Calculations on the gas-phase dissociative ionization e⁻ + IrCp(NCMe) → Ir(NCMe)⁺ + Cp + 2 e⁻ (NCMe: acetonitrile) with B2GP-PLYP-D3(BJ)//ωB97X-D3(BJ) (remark: not checked against measurements) yield a thermochemical threshold at 0 K of 11.96 eV.